First-principles data

crystal; case; theory; remark; result
isolated system of one neutral magnesium atom and one neutral argon atom; unrestricted formalism, lowest electronic state obtained; scalar-relativistic r2SCAN; -; "net number of unpaired spins (0.125 Å apart) 0.00; net number of unpaired spins (0.15 Å apart) 0.00; net number of unpaired spins (0.2 Å apart) 0.00; net number of unpaired spins (0.25 Å apart) 0.00; net number of unpaired spins (0.3 Å apart) 2; net number of unpaired spins (0.35 Å apart) 2"
isolated system of one neutral sodium atom and one neutral calcium atom; unrestricted formalism, lowest electronic state obtained; scalar-relativistic ωB97M-V; unlike r2SCAN's; "net number of unpaired spins (0.45 Å apart) 3; net number of unpaired spins (0.7 Å apart) 1"